Calculated properties

compound & symmetry & case & method & result \\
\hline
LuSbO4 & I4_1/a, No. 88 & - & r2SCAN+D3(BJ) & lowest optical phonon frequency at Γ (imaginary shown as negative) 61.63 1/cm; mean electronic dielectric constant ε∞ 4.241; isotropically averaged refractive index n(λ → ∞) 2.059; birefringence (ne − no) -0.046 \\
MgCl2 & - & sheet, +1% biaxial strain in its plane & HSE12s & lowest optical phonon frequency at Γ (imaginary shown as negative) 155.5 1/cm \\
intermetallic MgMn2Pt9 & P4/mmm, No. 123 & - & GGA-PBEsol & lowest optical phonon frequency at Γ (imaginary shown as negative) 62.95 1/cm \\
AlCoNi2C (aluminum cobalt nickel carbide) & P4/mmm, No. 123 & - & PET-OMat-S (machine-learned potential) & lowest optical phonon frequency at Γ (imaginary shown as negative) 99.26 1/cm \\
C10H8I2N2Pt & C2/c, No. 15 & at 6 GPa & PET-MAD-S 1.6+D3(BJ) (machine-learned potential) & lowest optical phonon frequency at Γ (imaginary shown as negative) 46.36 1/cm \\
Ca3IrO6 & Fm-3m & - & MACE-MPA-0 (machine-learned potential) & lowest optical phonon frequency at Γ (imaginary shown as negative) -224.0 1/cm \\
intermetallic NaGaBi & C2/m, No. 12 & - & GGA-PBEsol & lowest optical phonon frequency at Γ (imaginary shown as negative) 46.29 1/cm \\
Sr2UMgO6 (strontium uranium magnesium oxide) & Fm-3m, No. 225 & - & PET-OMat-S (machine-learned potential) & lowest optical phonon frequency at Γ (imaginary shown as negative) -163.8 1/cm \\
Sn7S5Se2 & C2/m, No. 12 & - & MACE-MPA-0 (machine-learned potential) & lowest optical phonon frequency at Γ (imaginary shown as negative) -41.58 1/cm \\
In2AlPAs2 & Imm2, No. 44 & - & PET-OMat-S (machine-learned potential) & lowest optical phonon frequency at Γ (imaginary shown as negative) 52.37 1/cm \\
Sc2AsSbO8 & Cmmm, No. 65 & - & SevenNet-0 (machine-learned potential) & lowest optical phonon frequency at Γ (imaginary shown as negative) 128.7 1/cm \\
C6H15N3O7 & P2_1, No. 4 & - & HSE06+D3(BJ) & lowest optical phonon frequency at Γ (imaginary shown as negative) 45.48 1/cm \\